DFT results

Calculations on RuNiCaGe2 in I-4m2 with r²SCAN+rVV10 yield a D(E) averaged from about 0.4 eV below to about 0.4 eV above E_F of 0.392 states/eV per atom.